Simulation summary

Calculations on CmI2Br [C2/m] with HSE yield a computed band gap of 3.77 eV.
With HSE, we obtain for C17H16O2 [P2_1] a computed band gap of 3.92 eV.
With r²SCAN, we obtain for Cr2ScK3Se6 [C2/m] a computed band gap of 1.31 eV.
Calculations on FeS2O6 [P-1] with HSE yield a computed band gap of 3.81 eV.